Task: estimate the r²SCAN + T-matrix result for a cobalt-for-carbon substitution (Co_C) in 4H-silicon carbide (4H, Co_C(k), q = -1, Co atom relaxed off-site, akin to an Co_i–vacancy complex) (remark: not checked against measurements; the defect's scattering is probably a little low; a weak resonance can come from the cell's size).
Answer: ν_res for phonon scattering 5.2 THz

Task: estimate the r²SCAN + T-matrix result for a gold-for-aluminum substitution (Au_Al) in 2H-aluminum nitride (+1 charge state with 3 unpaired e⁻) (remark: not checked against measurements; the defect's scattering is probably a little low; a weak resonance can come from the cell's size; leaves out scattering by the defect's spin or reorientation).
Answer: ν_res for phonon scattering 2.3 THz